## LaTc₃B₂ (11-20) (space group #191)
GGA-PBE results
surface energy: 1.75 J/m²

## TlInF6 (space group R-3)
optB86b-vdW results
computed band gap: 2.77 eV

## calcium zinc oxysulfide (space group #186)
r2SCAN+rVV10 results
volume: 17.1 Å³ per atom

## NbOs (space group Pm-3m), (110) surface
GGA-PBE results
work function: 4.30 eV